Calculated properties

Calculations on Fm-3m Cu(111) on Cmcm YBO3(100) with r²SCAN+rVV10 with HSE06 band edges (remark: this method failed a lab check: a barrier's change between two metals on one substrate) yield an n-type Schottky barrier height of 3.22 eV and a p-type Schottky barrier height of 3.90 eV. With r²SCAN+rVV10 with HSE06 band edges, we obtain for the fcc Cu(111)/thortveitite-type Lu2Si2O7(110) interface (remark: this method failed a lab check: a barrier's change between two metals on one substrate) an n-type Schottky barrier height of 2.35 eV and a p-type Schottky barrier height of 4.37 eV.